Computed values

crystal	symmetry	method	K0 [GPa]
Ba3NiO4	R-3c	DFT (r2SCAN)	79